First-principles data

tellurantimony (Sb2Te3), interstitial B | r2SCAN+rVV10 | Q_Bader(B), q = +3: 0.05 e | Q_Bader(B), q = +1: -0.10 e | Q_Bader(B), q = -1: -0.48 e
rutile TiO2 (P42/mnm), B substitutional on O | r2SCAN meta-GGA | Q_Bader(B), q = +5: 2.42 e
ZnO, B substitutional on Zn | r2SCAN meta-GGA | Q_Bader(B), q = +1: 2.41 e
CaF2 (Fm-3m), B on Ca's site | r2SCAN meta-GGA | Q_Bader(B), q = +1: 2.53 e | Q_Bader(B), q = -1: 0.96 e | Q_Bader(B), q = -2: 0.22 e | Q_Bader(B), q = -3: -0.42 e
beta-Si3N4, interstitial B | r2SCAN meta-GGA | Q_Bader(B), q = +3: 2.26 e | Q_Bader(B), q = +2: 1.62 e | Q_Bader(B), q = -3: -1.69 e
2H-WS2, interstitial B | r2SCAN+rVV10 | Q_Bader(B), q = +1: 0.61 e | Q_Bader(B), q = 0: 0.36 e | Q_Bader(B), q = -1: 0.32 e
cubic Dy2O3, B substitutional on O | r2SCAN meta-GGA | Q_Bader(B), q = -2: -1.83 e | Q_Bader(B), q = -3: -2.13 e
ordered GeSe0.75S0.25 (P-1), interstitial B, alloy with ordered site occupancies | r2SCAN+rVV10 | Q_Bader(B), q = +3: 1.02 e | Q_Bader(B), q = +1: 0.74 e | Q_Bader(B), q = -1: 0.19 e | Q_Bader(B), q = -2: 0.07 e | Q_Bader(B), q = -3: -0.01 e
A-type La2O3, interstitial B | r2SCAN meta-GGA | Q_Bader(B), q = +3: 2.38 e | Q_Bader(B), q = -1: -0.11 e | Q_Bader(B), q = -3: -0.66 e
HfZrO4 (P-1), B on Hf's site, an ordered alloy | r2SCAN meta-GGA | Q_Bader(B), q = +3: 2.42 e | Q_Bader(B), q = -1: 2.42 e
ZrO2 (Pca21), interstitial B | r2SCAN meta-GGA | Q_Bader(B), q = +3: 2.39 e | Q_Bader(B), q = -1: 0.39 e
ZnTe, B substitutional on Te | r2SCAN+rVV10 | Q_Bader(B), q = -2: -0.62 e | Q_Bader(B), q = -3: -0.62 e
ZnInGaO4 (R3m), B on In's site | r2SCAN meta-GGA (remark: this charge state isn't settled) | Q_Bader(B), q = +3: 2.42 e
ZnSe, interstitial B | r2SCAN meta-GGA | Q_Bader(B), q = +3: 0.88 e | Q_Bader(B), q = +1: 0.50 e | Q_Bader(B), q = 0: 0.24 e | Q_Bader(B), q = -1: 0.09 e
Cu2O (Pn-3m), B substitutional on Cu | r2SCAN meta-GGA | Q_Bader(B), q = +2: 1.69 e | Q_Bader(B), q = +1: 1.48 e | Q_Bader(B), q = 0: 1.41 e
rhombohedral BaTiO3, B substitutional on Ba | r2SCAN meta-GGA | Q_Bader(B), q = +1: 2.39 e